Simulation summary

With LAK on r2SCAN geometries, we obtain for a Ga atom (bonded to 4 O at 1.83 to 1.89 Å) (the lower in coupling of 2 such) in amorphous InGaZnO4 of low density (5.24 g/cm³) (defect-free, quenched sample 4) (remark: such values missed their lab check; a learned potential made the glass) a ⁷¹Ga quadrupole coupling constant (C_Q) of -8.3 MHz.
Calculations on a C atom (in C2H6AlO3; bonded to 3 H and Al) of the adsorbed product of the step O-AlMe2* + O3 → O-AlMe(CH2-OOOH)* (earlier: AlMe3 monomer binds at O-H and loses Me as CH4) on α-cristobalite SiO2(101) with 4.9 Q³ silanols/nm² (areal coverage of 0.61 per square nanometer) with r2SCAN ΔSCF on r2SCAN+rVV10 geometries (remark: not checked against measurements; the product may have lower forms) yield a ΔEB(C 1s) relative to gaseous Me3Al (reference C bound to 3 H and Al) of -0.08 eV, an initial-state component of the C 1s chemical shift with respect to C with one Al and 3 H neighbours in trimethylaluminium vapour of 0.59 eV and a final-state (screening) part of the C 1s shift (relative to C bonded to 3 H and Al in gaseous AlMe3) of -0.67 eV.
With r²SCAN, we obtain for Mg at the (10-12)[1-210] symmetric tilt grain boundary in hcp Ru (substituting for Ru 2.9 Å from the boundary plane, one solute atom per 0.69 nm²) (remark: this method missed its lab check) an E_seg vs. substitutional solute in bulk Ru (E_seg < 0: segregation favored) of -0.23 eV.
With HSE06-D3(BJ)//r2SCAN+rVV10, we obtain for a full inhibitor layer of iodoethane (bound by EtI → C2H5* + I*) on amorphous HfO2 with 6.7 OH per 100 Å² of surface (surface cell area 1.19 nm², 1.7 molecules nm⁻²) (remark: r2SCAN+rVV10 missed its lab check on layers' densities and losses; one patch of a glass that a learned potential made) a mean reaction energy, ΔE_rxn, per molecule of -1.51 eV and a reaction energy of putting back the most weakly held molecule of -1.56 eV.
With RPBE ΔSCF on r2SCAN+rVV10 geometries, we obtain for an O atom (bonded to H and C, and to Ir of the surface; donating an H bond to O) of intact adsorbed EtOH on Ir(111) with one fcc-bound O atom per four top-layer Ir atoms (2×2 periodicity) (areal coverage of 0.98 per square nanometer) (remark: not checked against measurements) a core-level O 1s binding-energy shift (relative to O bonded to H and C in gaseous EtOH, after adding the adsorbate-free surface's work function) of -0.54 eV.
Calculations on V(P) in 3C-gallium phosphide (charge -2, spin 1/2, about C2 symmetry, nucleus: Ga with 4 P at 2.37 to 2.39 Å, 4.26 Å from the atom with the most spin, mean of 2 alike) with r2SCAN on HSE06 geometries (remark: this charge is never the stable one; the isotropic part lacks core polarization; in a test radical the isotropic part was over 25% off the all-electron value) yield a gallium-69 contact hyperfine constant of 175 MHz and a ⁶⁹Ga anisotropic hyperfine parameter b (A∥ = a + 2b) of 5.86 MHz.
With PBE0-D3(BJ), we obtain for the gas-phase reaction Hf(nBu)(NMe2)3 → HfH(NMe2)3 + C4H8 (C4H8: 1-butene) an absolute value of the TS imaginary frequency of 155 cm⁻¹, a breaking C-H bond length in the transition state of 1.948 Å, a breaking Hf-C bond length in the transition state of 2.543 Å and a r‡(Hf···H), forming of 1.902 Å.
Calculations on the H(i)–V(Si) center in 4H-silicon carbide (4H polytype, charge 0, spin 3/2, on the hexagonal site of Si, about C3v symmetry, nucleus: H with 1 C at 1.11 Å, part of the defect, 2.54 Å from the atom with the most spin) with HSE (remark: a state with opposed spins is lower; not HSE06's ground state) yield a ¹H principal hyperfine coupling constant (smallest in magnitude) of 0.46 MHz, a ¹H hyperfine parameter A2 (principal values ordered by magnitude) of 0.46 MHz and a largest-magnitude eigenvalue of A(¹H) of 8.63 MHz.
Calculations on the F_O defect in amorphous In2O3 (on the site of a host O formerly bound to In (2.17 Å), In (2.18 Å), In (2.29 Å) and In (2.37 Å)) with DD-PBE0 (remark: a learned potential made the glass; not checked against measurements; one site in one model) yield a transition level (+1/−1) below Ec of -1.24 eV.
With RPBE//rev-vdW-DF2, we obtain for the reaction Ni(acac)2* → Ni(CH3C(O)CC(CH3)O)(acac)* + H* on Al/Ni-terminated NiAl(110) precovered with 2.4 CH3 per nm² (1.64 nm² cell, acac: acetylacetonate) a transition-state energy relative to that on the clean surface, both referenced to the gas phase of 0.29 eV.
Calculations on the V(Si)–In(Si) center in diamond cubic silicon in Fd-3m (lowest-energy configuration for each charge state) with HSE yield a relaxation volume in charge state 0 of -12.0 Å³, a min. slope of formation energy vs. (001) biaxial tensile strain across orientational variants of the defect, charge 0 of 84 meV/%, a largest (most positive or least negative) strain derivative of the formation energy among defect orientations, (001) biaxial tension, q = 0 of 110 meV/%, a strain sensitivity of the defect formation energy under [110] uniaxial tensile stress, signed minimum over orientations (q = 0) of -26 meV/% and a dE_f/dε for uniaxial stress ∥ [110] (ε > 0 in tension, q = 0, max. over orientations) of 104 meV/%.
Calculations on the bond scission of adsorbed CCHCHCHCC that gives CCCHCHCC* and H* on molybdenum (321) with rev-vdW-DF2 (remark: this method missed its lab check) yield an activation barrier relative to the adsorbed reactant of 0.95 eV.
Calculations on initially bare β-Si3N4(10-10), after adsorbing 9.1 Cl per nm² (1.32 nm² cell) with r2SCAN+rVV10 (remark: a rebuilt layer, which a real surface needn't reach; from a provisional projection) yield an initial-state average ICOHP of the back bonds to N left unbroken, for surface Si that gains 1 added Cl neighbours of -9.27 eV and a bond-averaged ICOHP for intact back bonds from surface Si with 1 added Cl to neighboring N, after modification of -7.99 eV.
With RPBE+D4, we obtain for S substituting for Ti at the coincidence interface of C54 TiSi2(001) with two sheets of graphene (one solute atom per 0.59 nm², matched at 1:4 surface cells, rotated by 0.1°, graphene strained by -2.8% and -3.4%, with a the shortest axis and c the longest) (remark: not checked against measurements; an idealized interface, with no sites tried inside the graphene; the solute relaxes over 1 Å off that site) a min E_seg vs. substitutional solute in bulk TiSi2 (E_seg < 0: segregation favored) of -3.96 eV.
With transition-state theory on r2SCAN+rVV10, we obtain for the reaction Ta(NMe2)5 → C10H29N5Ta* + H* (by C-H scission; Ta(NMe2)5 = pentakis(dimethylamido)tantalum) at a full inhibitor layer of acetylacetone (enol) (bound by Hacac → C5H7O2* + ½ H2; 2.7 per nm²) on Cu (111), bare (1.48 nm² periodic slab, gas held at 10 Pa) (remark: not checked against measurements; a product has no bond to the surface, and might desorb; an unconfirmed saddle; assumes that the H is carried off; the inhibitors move aside, over an unknown barrier; with estimated vibrations) a log₁₀ of the net reaction rate per surface site (s⁻¹) at 150 °C, side reactions ignored of -10.9, a log₁₀ of the net reaction rate per surface site (s⁻¹) at 250 °C, side reactions ignored of -9.2 and a log₁₀ of the net reaction rate per surface site (s⁻¹) at 350 °C, side reactions ignored of -8.0.